Simulation summary

Task: estimate the r2SCAN result for an atomically thin sheet of ScSeCl [Pmmn] (number of layers: 1).
Answer: mean electron mass 1.41 electron masses

Q: What does r2SCAN+rVV10 give for In8AlGaP6Sb4 [C2]?
A: The mean electron mass is 0.05 electron masses.

Q: What does r2SCAN give for Ba2Cd2SeS3O16 [P1]?
A: The mean electron mass is 0.70 electron masses.

Task: estimate the r2SCAN result for Cd5HgTe6 [P31m].
Answer: mean electron mass 0.07 electron masses

Task: estimate the TASK result for Ta2Pt2AlIn [P-4m2].
Answer: mean electron mass 0.24 electron masses

Task: estimate the SCAN+rVV10 result for YScInN3 [Pmmn].
Answer: mean electron mass 0.42 electron masses

Task: estimate the PBEsol result for FrPbCO3F [P-6m2].
Answer: mean electron mass 0.50 electron masses

Q: What does HSE06+D3(BJ) give for W3S4Te2 [Cm]?
A: The mean electron mass is 0.49 electron masses.